Simulation summary

With r²SCAN+rVV10//rev-vdW-DF2, we obtain for (CH3)2NNH2* → N(CH3)2* + NH2* on Mo(110) precovered with 10.7 F atoms/nm² (1.12 nm² cell) (remark: the same calculation in rev-vdW-DF2 missed its lab check on clean surfaces' barriers; the layer has a lower arrangement that the search missed; the layer rearranges into a higher form than its reference, and a lower one may exist; any barrier to entering the layer is left out) a transition-state energy relative to the gas-phase reactant of -1.48 eV.
With optB88-vdW//rev-vdW-DF2, we obtain for the reaction Ru(cymene)(tmm)* → Ru(cymene)* + tmm* on Ru(0001) precovered with 7.5 O per nm² (1.59 nm² cell, cymene: p-cymene, tmm: trimethylenemethane) (remark: the same calculation in rev-vdW-DF2 missed its lab check on clean surfaces' barriers; any barrier to entering the layer is left out; only an estimate, as no saddle converged) a transition-state energy relative to the gas-phase reactant of -1.52 eV.